DFT results

According to PET-OMat-S (machine-learned potential), the Ta-V-Fe compound Ta2V3Fe (space group R-3m) has an energy of formation of -0.2 eV/atom.
At the PET-OMAD-S (machine-learned potential) level, the Ba-Bi compound BaBi (space group P-6m2) shows a lowest optical phonon at the zone centre (negative if imaginary) of 52.84 cm⁻¹.
According to N12, CoPdP (space group P4/nmm) has a volume of 12 Å³/atom.
At the HSE06 level, calcium lanthanum telluride (CaLa2Te3) (space group P-3m1) (sheared by +5.4% between the [0001] and [1-100] axes) (remark: without LO-TO splitting) shows a top optical phonon of 201 cm-1.
According to HSE06, Nb2SiSb3 (space group P-4m2) has a computed band gap of 0.0 eV.
According to HSE06, cadmium zinc telluride (CdZn2Te3) (space group Cc) has a computed band gap of 2.0 eV.
According to HSE06, Pd2CuIn (space group I4/mmm) has a density of states within about 0.4 eV of the Fermi level of 0.205 states/eV per atom.
Experiment gives unstrained ZrN (NaCl type, Fm-3m) a band gap of 0 eV (a metal, no gap). According to TM, rock-salt ZrN (space group Fm-3m) (+1.5% biaxial strain in the (111) plane) has a computed band gap of 0.0 eV.
At the vdW-DF2 level, Ge3H12GaN (space group R3m) shows an energy of formation of 0.1 eV/atom.
At the HSE06 level, CrAu2Pd (space group P4/mmm) shows a volume of 16 Å³/atom.
According to PBEsol+DMFT, rubidium chromium sulfide (RbCrS2) (space group R3m) ((10-10) biaxial strain, ε = +2%) has a largest lasting moment of a d shell in the paramagnet of 3.169 μB and a largest instantaneous moment of a d shell of 3.365 μB.
At the SCAN+rVV10 level, the Ta-Cu compound TaCu (space group Pmmn) shows a density of states within about 0.2 eV of the Fermi level of 0.431 states/eV per atom and a mean Fermi velocity of 4.676 10⁵ m/s.
According to PBEsol, SrZnSi2N4 (space group I-4) has a static permittivity of 15.
At the r2SCAN+rVV10 level, Ti2Ru (space group P4/mmm) shows a volume of 15 Å³/atom.
At the MN15-L level, MoCu3 (space group Pm-3m) (remark: not the ground state) shows a density of states within about 0.2 eV of the Fermi level of 1.974 states/eV per atom, a mean Fermi velocity of 1.902 10⁵ m/s and a largest spin moment on one atom of 0.001 μB.
At the PBEsol level, the Sc-La-Cu compound Sc2LaCu (space group P4mm) shows an elastic Debye temperature of 241.2 K.